| crystal | symmetry | case | functional | remark | result |
|---|---|---|---|---|---|
| am-SiO$_2$ with a surface concentration of 4.1 Si-CH$_3$ moieties per nm² | - | C atom (bonded to 2 H, C and Al; one of 3 alike) of intact adsorbed AlEt3, coverage = 0.69/nm2 | r²SCAN ΔSCF on r²SCAN+rVV10 geometries | not checked against measurements; one small patch, and a learned potential made the glass; at best metastable, as a reacted form is lower | C 1s binding energy shift relative to C bonded to 2 H, C and Al in gas-phase triethylaluminum -1.73 eV; initial-state part of the C 1s shift (relative to C bonded to 2 H, C and Al in gaseous AlEt3) -1.00 eV; final-state (screening) part of the C 1s shift (relative to C bonded to 2 H, C and Al in gaseous AlEt3) -0.73 eV |
| adsorbate-free Ru(0001) | - | C atom (in C4CrO4; bonded to O and Cr; one of 2 alike) of reacted Cr(CO)6 (split into C4CrO4 (on Ru) and 2 × CO (on Ru)), coverage = 0.99/nm2 | r²SCAN ΔSCF on r²SCAN+rVV10 geometries | not checked against measurements; other products may be lower | binding-energy shift ΔE$_b$ of the C 1s photoemission peak after adding the work function of the surface without adsorbates, taking C attached to O and Cr in gas-phase Cr(CO)$_6$ as zero -3.21 eV; initial-state part of the C 1s shift (relative to C bonded to O and Cr in gaseous Cr(CO)6, after adding the adsorbate-free surface's work function) -0.73 eV; final-state (screening) part of the C 1s shift (relative to C bonded to O and Cr in gaseous Cr(CO)6, after adding the adsorbate-free surface's work function) -2.48 eV |
| a-Al$_2$O$_3$ with OH coverage of 7.2 nm⁻² | - | C atom (in CH2O; bonded to 2 H and O, and to O of the surface) of reacted HCHO (turned into CH3O2 (with OH from the slab, on Al)), coverage = 0.90/nm2 | r²SCAN ΔSCF on r²SCAN+rVV10 geometries | not checked against measurements; one small patch, and a learned potential made the glass; the surface is metastable, as it has a lower form; other products may be lower | C 1s CLS (reference: C bonded to 2 H and O in HCHO gas) -1.96 eV; initial-state part of the C 1s shift (relative to C bonded to 2 H and O in gaseous HCHO) -0.26 eV; final-state (screening) part of the C 1s shift (relative to C bonded to 2 H and O in gaseous HCHO) -1.70 eV |
| (2×2) phase of fcc-site O on Ir(111) at 1/4 ML coverage | - | C atom (bonded to 2 H, and to 3 Ir of the surface) of intact adsorbed CH2, coverage = 0.98/nm2 | r²SCAN ΔSCF on r²SCAN+rVV10 geometries | not checked against measurements; partly dissociated, with a bond stretched by over 18%; at best metastable, as a reacted form is lower | XPS chemical shift of C 1s vs. C bonded to 4 H in CH$_4$(g) (adsorbate-free surface work function added) -0.91 eV; C 1s BE shift due to initial-state effects, relative to C with bonds to 4 H in CH$_4$ vapor, with the adsorbate-free surface's WF added 3.94 eV; core-hole relaxation component of the carbon 1s binding energy shift relative to C bonded to 4 H in an isolated CH$_4$ molecule, vacuum-aligned by adding the work function of the adsorbate-free slab -4.85 eV |
| Mo(110), with half a layer of O in threefold hollows (2×1) | - | C atom (in C4H9S; bonded to 3 H and C) of reacted BuSH (split into C4H9S (on Mo) and H (on Mo)), coverage 0.89 per nm² | PBEsol ΔSCF on r²SCAN+rVV10 geometries | not checked against measurements; other products may be lower; the hole is probably overscreened in this small cell | core-level C 1s binding-energy shift (relative to C bonded to 3 H and C in gaseous BuSH, after adding the adsorbate-free surface's work function) -0.84 eV |
| hydroxylated monoclinic HfO$_2$($\bar{1}$11) surface (2.3 terminal OH/nm², 2.3 bridging OH/nm²) | - | C atom (in C8H21HfN2O; bonded to 2 H, N and C; one of 4 alike) of the adsorbed product of the step O-Hf(NEt2)3* + H2O → O-Hf(NEt2)2(OH)* + HNEt2 (earlier: Hf(NEt2)4 binds at O-H and loses NEt2 as HNEt2), coverage = 0.76/nm2 | PBEsol ΔSCF on r²SCAN+rVV10 geometries | not checked against measurements; the product may have lower forms | core-level C 1s binding-energy shift (relative to C bonded to 2 H, N and C in gaseous Hf(NEt2)4) 0.10 eV |
| β-Si$_3$N$_4$ (0001) facet functionalized with NH$_2$ at 6.0/nm² and NH at 6.0/nm² | - | C atom (in CH3O3S, which has no bond to the surface; bonded to 3 H and S) of reacted MeSO3H (split into CH3O3S (with no bond to the surface) and H (on N)), coverage = 0.67/nm2 | r²SCAN ΔSCF on r²SCAN+rVV10 geometries | not checked against measurements; other products may be lower | E$_B$(C 1s) − E$_B$(C 1s, C bonded to 3 H and S in gas-phase MeSO3H) -2.58 eV; initial-state part of the C 1s shift (relative to C bonded to 3 H and S in gaseous MeSO3H) -1.62 eV; final-state (screening) part of the C 1s shift (relative to C bonded to 3 H and S in gaseous MeSO3H) -0.96 eV |
| Ge(100)-(2×1), with one SH and one H on each dimer, and every SH on the same side of the row | - | C atom (in C3H9Si; bonded to 3 H and Si; one of 3 alike) of the adsorbed product of the step S-H* + SiMe3(NMe2) → S-SiMe3* + HNMe2, coverage 0.78 per nm² | r²SCAN ΔSCF on r²SCAN+rVV10 geometries | not checked against measurements; the product may have lower forms | C 1s core-level shift (CLS) from the C site with 3 H and one Si as nearest neighbors in an isolated DMATMS molecule -0.78 eV; C 1s BE shift (initial-state only, vs. C bound to 3 H and Si in TMSDMA gas) 0.74 eV; relaxation contribution to the C 1s XPS chemical shift (referenced to C with 3 H and one Si as bonded neighbors in TMSDMA vapor) -1.52 eV |
| bare Co(0001) | - | C atom (bonded to H and 2 C, and to Co of the surface; one of 2 alike) of intact adsorbed pyrrole, coverage 1.19 per nm² | r²SCAN ΔSCF on r²SCAN+rVV10 geometries | not checked against measurements | core-level C 1s binding-energy shift (relative to C bonded to H and 2 C in gaseous pyrrole, after adding the adsorbate-free surface's work function) -0.48 eV; initial-state part of the C 1s shift (relative to C bonded to H and 2 C in gaseous pyrrole, after adding the adsorbate-free surface's work function) 2.71 eV; final-state (screening) part of the C 1s shift (relative to C bonded to H and 2 C in gaseous pyrrole, after adding the adsorbate-free surface's work function) -3.19 eV |
| pristine RuAl(110) | - | C atom (bonded to 3 H and N; one of 6 alike) of intact adsorbed Ta(NMe2)5, coverage = 1.00/nm2 | PBEsol ΔSCF on r²SCAN+rVV10 geometries | not checked against measurements; at best metastable, as a reacted form is lower | ΔBE(C 1s) vs. C bonded to 3 H and N in Ta(NMe2)5(g), after adding the work function Φ of the adsorbate-free surface -0.35 eV |
| adsorbate-free W(110) | - | C atom (in C2H5; bonded to 3 H and C, and to W of the surface) of reacted EtI (split into C2H5 (on W) and I (on W)), coverage = 0.88/nm2 | RPBE ΔSCF on r²SCAN+rVV10 geometries | not checked against measurements; other products may be lower | core-level C 1s binding-energy shift (relative to C bonded to 3 H and C in gaseous EtI, after adding the adsorbate-free surface's work function) -1.14 eV |
| AlN(10$\bar{1}$0) with 1 ML of NH$_2$ on Al and 1 ML of H on N (1 ML = one per top-layer atom of that element) | - | C atom (in C2H7AlN; bonded to 2 H, C and Al) of the adsorbed product of the step N-AlEt2* + NH3 → N-AlEt(NH2)* + C2H6 (earlier: AlEt3 monomer binds at N-H and loses Et as C2H6), coverage = 1.08/nm2 | r²SCAN ΔSCF on r²SCAN+rVV10 geometries | not checked against measurements; the product may have lower forms | C 1s binding energy shift relative to C bonded to 2 H, C and Al in gas-phase triethylaluminum -1.51 eV; initial-state part of the C 1s shift (relative to C bonded to 2 H, C and Al in gaseous AlEt3) -0.36 eV; final-state (screening) part of the C 1s shift (relative to C bonded to 2 H, C and Al in gaseous AlEt3) -1.15 eV |
| diamond cubic Si | Fd-3m | interstitial C next to interstitial O, charge 0, atom: C with 3 Si at 1.76 to 1.78 Å, part of the defect | r²SCAN ΔSCF | such values missed their lab check; one k-point can split like atoms by about 0.3 eV | C 1s BE shift referenced to the carbon-on-silicon defect with charge 0 -2.73 eV; initial-state contribution to the C 1s core-level shift relative to substitutional C on the Si site in charge state 0 -2.84 eV; final-state component of the C 1s CLS (vs. C_Si with q = 0) 0.11 eV |
| bare NiAl(110) | - | C atom (bonded to 3 H and Al; one of 2 alike) of intact adsorbed AlMe3, coverage 1.08 per nm² | r²SCAN ΔSCF on r²SCAN+rVV10 geometries | not checked against measurements | ΔE$_B$(C 1s) relative to C bound to 3 H and Al in gaseous Me3Al, after adding the work function Φ of the adsorbate-free surface -1.89 eV; initial-state part of the C 1s shift (relative to C bonded to 3 H and Al in gaseous AlMe3, after adding the adsorbate-free surface's work function) 0.30 eV; final-state (screening) part of the C 1s shift (relative to C bonded to 3 H and Al in gaseous AlMe3, after adding the adsorbate-free surface's work function) -2.19 eV |
| pristine TiN(100) | - | C atom (bonded to O and 2 C) of intact adsorbed acetylacetone (enol), coverage = 0.86/nm2 | PBEsol ΔSCF on r²SCAN+rVV10 geometries | not checked against measurements | core-level C 1s binding-energy shift (relative to C bonded to O and 2 C in gaseous Hacac, 1.25, 1.43 and 1.50 Å from its heavy neighbours, after adding the adsorbate-free surface's work function) -3.94 eV |
| SiO$_2$/4H-SiC(11$\bar{2}$0) | - | C atom (bonded to 1 O at 1.47 Å and 3 Si at 1.88 to 1.93 Å; 0.6 Å into the 4H-SiC from the interface) in a stack | PBEsol ΔSCF on HSE06 geometries | atoms' shifts narrowly missed their lab check; one small model of the interface | C 1s core-level shift with respect to the mean binding energy in the 4H-SiC interior 1.59 eV; initial-state part of the C 1s XPS chemical shift, measured from the mean peak position inside the 4H-SiC 1.28 eV; ΔBE(C 1s) from final-state screening (vs. 4H-SiC interior average) 0.31 eV |